Calculated properties

Formula  Symmetry  Functional  Remark  V/N [Å³/atom]
HfNi2B2 (hafnium nickel boride)  I4/mmm  DFT (PBEsol)  -  10.0
Cu2Zr6PN  C2/m  PET-OMAD-S (machine-learned potential)  -  17.6
ZrNbVGe6 (zirconium niobium vanadium germanide)  P2  r2SCAN+SOC  -  16.2
YCuO3  Pnma  MACE-MPA-0 (machine-learned potential)  -  11.7
V4AgAuS8  Cm  DFT (r2SCAN)  -  19.1
SrRuOsO6 (strontium ruthenium osmium oxide)  P312  SevenNet-l3i5 (machine-learned potential)  -  14.2
BaCaAg2Zn2  P-3m1  DFT (r2SCAN)  -  25.5
Zr3SnO8 (zirconium tin oxide)  Immm  DFT (r2SCAN)  -  12.7
intermetallic Ba5Mg4In4  C2/m  DFT (r2SCAN)  -  35.3
B2 iron monosilicide  -  DFT (PBEsol)  -  10.3
intermetallic Cr2Pd5Pt  I4/mmm  DFT (PBEsol)  not the ground state  14.1
ScIn2N3 (scandium indium nitride)  Immm  hybrid DFT (HSE06)  -  12.1
Rb2H2Te  C2/c  DFT (r2SCAN)  -  31.2
intermetallic Fe4RuCo4Ni  Pm  MACE-MPA-0 (machine-learned potential)  -  11.8
intermetallic AuAl  P4/nmm  r2SCAN+D4  -  16.5
intermetallic Zr5NbPt2  P-4m2  DFT (PBEsol)  -  19.0
YRuO4  P21/c  SevenNet-l3i5 (machine-learned potential)  -  12.4
Y2Sb (yttrium antimonide)  Pnma  DFT (PBEsol)  -  27.5
NaCl-type neptunium monoselenide  -  MACE-MPA-0 (machine-learned potential)  -  24.3
Nb2Ta2AsP7  P1  PET-OMat-S (machine-learned potential)  -  16.5
Ti4GeC2Bi  P-6m2  DFT (PBEsol)  -  14.3
IrRh5Sn8  P-1  DFT (PBEsol)  -  19.6
Ni5Si (nickel silicide)  Cmmm  PET-OMat-S (machine-learned potential)  -  10.7
intermetallic PtAu  Cmmm  DFT (r2SCAN)  -  16.5